DFT results

## gas-phase dissociative ionization e⁻ + GeMe3(NSi2H6) → GeMe2(NSi2H6) + CH3⁺ + 2 e⁻
r2SCAN-D4//ωB97X-D3(BJ) results
remark: not checked against measurements
thermochemical threshold energy at 0 K: 13.28 eV

## the reaction Al(CH3)2I* → Al(CH3)I* + CH3* on Mo(111)
harmonic transition-state theory on r2SCAN+rVV10//rev-vdW-DF2 results
remark: the same calculation in rev-vdW-DF2 missed its lab check on barriers
log10 of the forward rate constant in s⁻¹ (200 °C): 7.5
log10 of the forward rate constant in s⁻¹ (300 °C): 8.4
log10 of the forward rate constant in s⁻¹ (400 °C): 9.0
log10 of the backward rate constant in s⁻¹ (300 °C, per site at unit coverages): 8.4
log10 of the reaction probability per collision from the gas (300 °C): 0.0

## dissociation of gas-phase AlCl2(NH3) on electron capture into neutral Cl and a loose fragment complex of overall formula AlCl(NH3)⁻
PBE0-D3(BJ)//ωB97X-D3(BJ) results
remark: not checked against measurements
thermochemical threshold energy at 0 K: 3.80 eV

## H-covered Ge(111), reaction SiH4(g) + H* → SiH3* + H2(g) (exchange with a surface group; the molecule's Si atom gives one of its own H atoms to the leaving group, and takes the surface's) at a surface Ge atom, 1.25 nm² cell
rev-vdW-DF2//r2SCAN+rVV10 results
remark: not checked against measurements
activation barrier (from the adsorbed state): 2.24 eV
transition-state energy (relative to the separated reactants): 2.11 eV
reverse barrier (from the adsorbed products): 2.48 eV
overall barrier (largest rise from any state to a later one, desorption included): 2.24 eV

## 4H-carborundum, C interstitial paired with N in an interstitial position, 4H polytype, charge 0, spin 1/2, about C1 symmetry, nucleus: C with 1 N at 1.43 Å, 1 C at 1.50 Å and 2 Si at 1.84 to 1.85 Å, 1.5 Å from the atom with the most spin
HSE results
remark: this charge is never the stable one
isotropic ¹³C hyperfine coupling a: -18.2 MHz
axial ¹³C hyperfine coupling b (A∥ = a + 2b): 5.48 MHz
net spin on the atom (in its Voronoi cell): 0.045 electrons
net s spin on the atom (in its PAW sphere): -0.002 electrons
net p spin on the atom (in its PAW sphere): 0.012 electrons

## gaseous SiH2(iBu), name: dihydrido(isobutyl)silicon
ωB97M-V without VV10//ωB97X-D3(BJ) results
dipole moment: 1.04 D

## a free-standing (001) film of 10 cation layers cut from rutile (P42/mnm) TiO2, in-plane lattice relaxed, with areas as cut, bare
r2SCAN+rVV10 results
remark: not checked against measurements
mean cation Bader charge in cation layer 1 (counted from the surface, mean of both faces): 2.22 e
mean cation Bader charge in cation layer 2 (counted from the surface, mean of both faces): 2.32 e
mean cation Bader charge in cation layer 3 (counted from the surface, mean of both faces): 2.33 e
mean cation Bader charge in cation layer 4 (counted from the surface, mean of both faces): 2.34 e
mean cation Bader charge in cation layer 5 (counted from the surface, mean of both faces): 2.34 e

## clean AlN (10-10), reaction AlCl3(g) → AlCl2* + Cl* (dissociative adsorption; AlCl2 goes to the N atom and Cl to the Al atom) at two bonded surface atoms (bare Al and bare N), 1.23 nm² cell
ωB97M-V//r2SCAN+rVV10 results
remark: r2SCAN+rVV10 missed its lab check on barriers
activation barrier (from the adsorbed state): 0.27 eV
transition-state energy (relative to the separated reactants): -4.13 eV
reverse barrier: 0.38 eV

## gas-phase dissociative ionization e⁻ + WOCl4(NHMe2) → WCl4(NHMe2)⁺ + O + 2 e⁻
r2SCAN-D4//ωB97X-D3(BJ) results
remark: not checked against measurements
thermochemical threshold energy at 0 K: 13.29 eV

## gas-phase dissociative ionization e⁻ + ReO3(OMe) → ReO3⁺ + OCH3 + 2 e⁻
r2SCAN-D4//ωB97X-D3(BJ) results
remark: not checked against measurements
thermochemical threshold energy at 0 K: 14.70 eV

## H adatoms on the Si-terminated (011) surface of MnP-type RhSi (axes b < a < c), 1.58 nm² cell
rev-vdW-DF2 results
remark: at best metastable in rev-vdW-DF2
work function (20.2 per nm²): 4.53 eV
mean Bader charge per adsorbate (20.2 per nm²): -0.23 e

## monoclinic zirconium(IV) oxide (#14), H in an interstitial position, charge 0, spin 1/2, about C1 symmetry, nucleus: Zr with 7 O at 2.08 to 2.26 Å, 3.24 Å from the atom with the most spin
r2SCAN on HSE06 geometries results
remark: this charge is never the stable one
net spin on the atom (in its Voronoi cell): 0.145 electrons